Calculated properties

- BiSbSe3, nanosheet, isotropic in-plane strain of +0.75%: DFT (PBEsol) E(ε) − E(0) 0.822 meV per atom, average in-plane stress (tensile positive) 0.646 N/m
- GeO8TiZr2 (Cm, No. 8), biaxially strained by -2.4% in the (010) plane: DFT (PBEsol) E(ε) − E(0) 16.84 meV per atom, average in-plane normal stress (+ tensile, − compressive) -8.715 GPa
- TaNb6N7 (P-6m2), +1.2% biaxial strain in the (0001) plane: DFT (PBE) E(ε) − E(0) 6.759 meV per atom, average in-plane normal stress (+ tensile, − compressive) 8.406 GPa
- F3Nb2O2 (C2/c, No. 15), biaxially strained by +2% in the (001) plane: DFT (PBEsol) E(ε) − E(0) 5.485 meV per atom, average in-plane normal stress (+ tensile, − compressive) 3.584 GPa
- ordered VW0.5Mo0.5S4 (Pmm2, No. 25), biaxially strained by -1.5% in the (010) plane: PBE+D3(BJ) E(ε) − E(0) 6.277 meV per atom, average in-plane normal stress (+ tensile, − compressive) -4.022 GPa
- Mo2Ta2W (C2/m, No. 12), +1.5% biaxial strain in (001), no Poisson relaxation: PET-MAD-S 1.6 (machine-learned potential) E(ε) − E(0) 9.622 meV per atom, average in-plane normal stress (+ tensile, − compressive) 6.086 GPa
- ZrTi3O8 (C222), +1.5% uniaxial strain along [010]: DFT (PBE) E(ε) − E(0) 0.808 meV per atom, tension-positive uniaxial stress 1.576 GPa
- ClMg2P (R3m, No. 160), biaxially strained by -1.2% in the (0001) plane: MACE-MPA-0 (machine-learned potential) E(ε) − E(0) 2.149 meV per atom, average in-plane normal stress (+ tensile, − compressive) -1.136 GPa
- FeAl (Pm-3m), +2% uniaxial strain along [001]: MACE-MPA-0 (machine-learned potential) E(ε) − E(0) 1.429 meV per atom, tension-positive uniaxial stress 1.791 GPa
- L10 iron platinum, biaxially strained by +1.6% in the (001) plane: DFT (PBE) (remark: doubtful) E(ε) − E(0) 6.282 meV per atom
- CoFeNi2 (Pmm2, No. 25), -3% biaxial strain in (001), no Poisson relaxation: PET-OMat-S (machine-learned potential) E(ε) − E(0) 20.61 meV per atom, average in-plane normal stress (+ tensile, − compressive) -9.538 GPa
- ordered Sn0.2Si0.3Ge0.5 (Imm2, No. 44), ε_[010] = +1.5%, uniaxial: vdW-DF-cx E(ε) − E(0) 1.847 meV per atom, tension-positive uniaxial stress 1.619 GPa
- MgZnO2 (P3m1), +0.8% biaxial strain in the (0001) plane: RPBE E(ε) − E(0) 0.950 meV per atom, average in-plane normal stress (+ tensile, − compressive) 1.514 GPa
- Al3InN7Sc3 (I4mm, No. 107), shear strain of +2.25% between the [110] and [001] directions: PET-OMat-S+D3(BJ) (machine-learned potential) E(ε) − E(0) 2.545 meV per atom, τ_shear 3.614 GPa
- ordered Hf0.5Ti0.5VO4 (Cmm2, No. 35), biaxially strained by +2% in the (010) plane: PET-OMat-S (machine-learned potential) E(ε) − E(0) 14.21 meV per atom, average in-plane normal stress (+ tensile, − compressive) 9.939 GPa
- Ni6BSi2 (P-62m), +1.6% uniaxial strain along [0001], other dimensions held: PET-MAD-S 1.6 (machine-learned potential) E(ε) − E(0) 1.534 meV per atom, tension-positive uniaxial stress 3.018 GPa
- B2FeNi (Amm2, No. 38), uniaxially strained by +2.4% along [010], zero transverse strain: PET-OMat-S (machine-learned potential) E(ε) − E(0) 4.990 meV per atom, tension-positive uniaxial stress 8.070 GPa
- carbon, nanosheet, isotropic in-plane strain of -1.2%: CHGNet 0.3.0 (machine-learned potential) E(ε) − E(0) 9.138 meV per atom, average in-plane stress (tensile positive) -5.059 N/m
- O6Si2Sn (C2, No. 5), uniaxially strained by +2% along [100], zero transverse strain: rigid-ion Morse (force field) E(ε) − E(0) 1.034 meV per atom, tension-positive uniaxial stress 1.197 GPa
- ordered W0.5Mo0.5S0.75Te1.25 (Pm, No. 6), biaxially strained by -3.6% in the (001) plane: rev-vdW-DF2 (remark: doubtful) E(ε) − E(0) 38.63 meV per atom
- zinc orthostannate (Pbam, No. 55), +1% biaxial strain in (001), no Poisson relaxation: rigid-ion Morse (force field) E(ε) − E(0) 2.561 meV per atom, average in-plane normal stress (+ tensile, − compressive) 3.519 GPa
- ordered Sb2S1.5Te1.5 (C2/m, No. 12), ε_[001] = +1.2%, uniaxial: DFT-LDA E(ε) − E(0) 0.725 meV per atom, tension-positive uniaxial stress 0.682 GPa
- ordered Y3Sc0.5Ga0.5N4 (P2/m, No. 10), biaxially strained by +1.2% in the (001) plane: PET-OMAD-S (machine-learned potential) E(ε) − E(0) 4.307 meV per atom, average in-plane normal stress (+ tensile, − compressive) 4.247 GPa
- molybdenum ditelluride, nanosheet, isotropic in-plane strain of +0.5%: DFT (PBE) E(ε) − E(0) 0.628 meV per atom, average in-plane stress (tensile positive) 0.519 N/m
- CuSbSr (P63/mmc, No. 194), biaxially strained by +2% in the (0001) plane: DFT (r2SCAN) E(ε) − E(0) 8.595 meV per atom, average in-plane normal stress (+ tensile, − compressive) 2.645 GPa
- ordered Cd0.5Hg0.5S0.5Te0.5 (R3m, No. 160), shear strain of +2.25% between the [1-100] and [0001] directions: DFT (PBEsol) E(ε) − E(0) 0.533 meV per atom, τ_shear 0.255 GPa
- cubic cesium zirconium iodide, biaxially strained by +0.8% in the (001) plane: DFT-LDA E(ε) − E(0) 0.378 meV per atom, average in-plane normal stress (+ tensile, − compressive) 0.173 GPa
- 10H-SiC (P3m1), +2% uniaxial strain along [0001]: SevenNet-0 (machine-learned potential) E(ε) − E(0) 5.000 meV per atom, tension-positive uniaxial stress 7.615 GPa
- InN4Y3 (R-3m, No. 166), biaxially strained by +2.4% in the (0001) plane: PET-OMat-S+D3(BJ) (machine-learned potential) E(ε) − E(0) 17.51 meV per atom, average in-plane normal stress (+ tensile, − compressive) 8.057 GPa
- ordered NbAs0.25P0.75 (C2, No. 5), biaxially strained by -1% in the (010) plane: DFT (PBEsol) E(ε) − E(0) 4.030 meV per atom, average in-plane normal stress (+ tensile, − compressive) -3.789 GPa
- ordered Hf0.5Zr0.5O2 (I41/a, No. 88), biaxially strained by +3% in the (001) plane: SevenNet-l3i5 (machine-learned potential) E(ε) − E(0) 33.48 meV per atom, average in-plane normal stress (+ tensile, − compressive) 14.66 GPa
- CSi5Sn2 (Cmm2, No. 35), uniaxially strained by -2.25% along [010], zero transverse strain: DFT (PBEsol) E(ε) − E(0) 4.938 meV per atom, tension-positive uniaxial stress -3.488 GPa